We ran HSE06+D3(BJ) on GeSSe [#5] (C2 order) (remark: doubtful: it includes the strain energy of another functional's geometry) and found that its energy relative to the I212121 order is 1.272 meV/atom.